Formula, Symmetry, Case, Method, Average volume per atom [Å³ per atom]
Hf3Nb5C2N6, Amm2, +2% biaxial strain parallel to (001), DFT (r2SCAN), 11.5